* Y2Pt5P2 [P4/mmm]: DFT-PBEsol elastic constant C44 45.87 GPa, ν (Hill average) 0.380, longitudinal sound speed in the polycrystalline material 4.165 km/s, isotropic aggregate V_S 1.830 km/s, elastic Debye temperature θ_D 241.2 K